A-type Pr₂O₃; HSE06+D3; formation energy from the elements -3.47 eV atom⁻¹ [experiment: formation enthalpy -432.5 kcal/mol (hexagonal, 298 K)]
orthorhombic ZnSb; LAK; formation energy from the elements -0.09 eV atom⁻¹ [experiment: formation enthalpy -3.6 kcal/mol (298 K)]